hexagonal layered BeO with the atomic layers fixed flat, relaxed lattice, no epitaxial constraint / r2SCAN+rVV10 / mean Bader charge on Be atoms: 1.76 e / mean Bader charge on O atoms: -1.76 e